Within PBEsol ΔSCF on HSE06 geometries, an N atom (bonded to 4 Ga at 1.91 to 1.97 Å; 2.4 Å from the defect's centre; 4.3 Å into the GaN from the interface at the Ga face (0001) of GaN) at interstitial H (charge -1; 2.9 Å into the GaN from the interface at the Ga face (0001) of GaN) in a stack of commensurately strained Al0.25Ga0.75N on (0001) GaN (remark: atoms' shifts narrowly missed their lab check; one small model of the interface; the alloy is an ordered stand-in) is found to have a N 1s binding energy shift with respect to the same atom without the defect of -0.75 eV, a ΔE_B^initial(N 1s) vs. the same atom without the defect of -0.72 eV and a core-hole screening contribution to the N 1s shift with respect to the same atom in the absence of the defect of -0.03 eV.

An N atom (in C6H14N; bonded to 2 C, and to Ti of the surface) of the adsorbed product of the step SiH3* → SiH2* + H* (earlier: SiH3(NiPr2) dissociates at its bond to NiPr2) on bare, unpassivated (100) TiN (coverage 0.86 per nm²) was studied in r2SCAN ΔSCF on r2SCAN+rVV10 geometries (remark: not checked against measurements; the product may have lower forms), where its N 1s CLS (reference: N bonded to 2 C and Si in SiH3(NiPr2) gas, WF of the adsorbate-free surface added) equals -3.30 eV, its initial-state part of the N 1s shift (relative to N bonded to 2 C and Si in gaseous SiH3(NiPr2), after adding the adsorbate-free surface's work function) equals -0.65 eV and its final-state (screening) part of the N 1s shift (relative to N bonded to 2 C and Si in gaseous SiH3(NiPr2), after adding the adsorbate-free surface's work function) equals -2.65 eV.

An N atom (bonded to 2 C and Sn; one of 2 alike) of intact adsorbed Sn(NMe2)4 on bare, unpassivated (10-10) GaN (coverage 1.01 per nm²) was studied in HSE06 ΔSCF on r2SCAN+rVV10 geometries (remark: not checked against measurements), where its ΔBE(N 1s) relative to N bound to 2 C and Sn in TDMASn vapor equals -0.40 eV.

An N atom (bonded to 2 H and C, and to Si of the surface) of intact adsorbed aniline on 4H-SiC (11-20), clean (coverage 0.93 per nm²) was studied in PBEsol ΔSCF on r2SCAN+rVV10 geometries (remark: not checked against measurements), where its ΔBE(N 1s) vs. N bonded to 2 H and C in C6H5NH2(g) equals 0.41 eV.

Within r2SCAN ΔSCF on r2SCAN+rVV10 geometries, an N atom (in C12H29HfN3; bonded to 2 C and Hf; N-C 1.46 Å, N-Hf 2.02 Å; one of 2 alike) of the adsorbed product of the step O-Hf(NEt2)3* + H → O-Hf(NEt2)2(NEtCHMe)* + H2 (earlier: Hf(NEt2)4 binds at O-H and loses NEt2 as HNEt2) on α-cristobalite SiO2(101) surface with 4.9 single silanol groups per nm² (coverage 0.61 per nm²) (remark: not checked against measurements; the product may have lower forms) is found to have a N 1s binding-energy shift relative to gas-phase Hf(NEt2)4 (N bonded to 2 C and Hf) of 0.09 eV and an initial-state part of the N 1s shift (relative to N bonded to 2 C and Hf in gaseous Hf(NEt2)4) of 0.62 eV.

An N atom (bonded to 3 Si) of intact adsorbed trisilylamine on fluorinated m-HfO2(-111) slab with 18.3 F atoms per nm² of surface (coverage 0.76 per nm²) was studied in r2SCAN ΔSCF on r2SCAN+rVV10 geometries (remark: not checked against measurements; the surface is metastable, as it has a lower form; a bond of the surface opens), where its N 1s core-level shift with respect to N bound to 3 Si atoms in gaseous SiH3(NSi2H6) equals -0.16 eV, its N 1s BE shift, initial-state part (reference: N bonded to 3 Si in gas-phase SiH3(NSi2H6)) equals 0.83 eV and its N 1s final-state shift (screening part only) vs. N bonded to 3 Si in SiH3(NSi2H6)(g) equals -0.99 eV.

Within HSE06 ΔSCF, an N atom (bonded to 4 Si at 1.80 to 2.03 Å; 2.0 Å from the defect's centre; 5.5 Å into the amorphous Si3N4 from the other interface) at a Si dangling bond (backed by three N) (charge +1; 6.4 Å into the amorphous Si3N4 from the interface) in a stack of SiO2/Si3N4 (model 2) (remark: atoms' shifts narrowly missed their lab check; one small model of the interface) is found to have a N 1s CLS vs. mean BE inside defect-free a-Si3N4 of 2.08 eV.

An N atom (bonded to 1 H at 1.01 Å and 3 Ga at 1.95 to 1.97 Å; bonded to the added H; 6.2 Å into the GaN from the interface at the N face (000-1) of GaN) at interstitial H (charge +1; 5.2 Å into the GaN from the interface at the N face (000-1) of GaN) in a stack of slab of GaN with Si3N4-covered polar faces was studied in r2SCAN ΔSCF on HSE06 geometries (remark: atoms' shifts narrowly missed their lab check; one small model of the interface), where its N 1s binding energy shift with respect to the same atom without the defect equals 1.29 eV.